Computed values

Within r2SCAN meta-GGA, monoclinic CrB2O4 (space group #14) is found to have a maximum local magnetic moment of 3.12 μ_B, a magnetisation μ0M of 0.00 T and an energy change from FM to the most stable non-FM ordering of -1 meV per magnetic atom.
rhombohedral Al6K4O11 (space group #146) was studied in r2SCAN meta-GGA, where its volumetric mass density equals 3.30 g/cm3 and its cohesive energy equals 5.54 eV/atom.